First-principles data

| Compound | Case | Functional | Remark | Binding energy of the reactant on the surface before reaction (negative if bound) [eV] |
|---|---|---|---|---|
| Si(100)-(2×1) surface with every surface dimer terminated by one Br per atom | etch step (*Si)2(*SiBr)SiBr + Br(g) → (*Si)(*SiBr)SiBr2 + *Si• (Br• breaking the Si-Si back bond), 1.18 nm² supercell | RPBE//r²SCAN+rVV10 | not checked against measurements; without the halogen atom's spin-orbit coupling | -0.12 |